Task: estimate the HSE06 hybrid DFT result for Rb2K2SeS (Pmn21) (+0.5% biaxial strain in the (010) plane).
Answer: calculated VBM–CBM gap 3.1 eV

Q: What does evGW@r²SCAN give for ZnAl₂TiO₆ (R3, #146)?
A: The calculated VBM–CBM gap is 6.8 eV.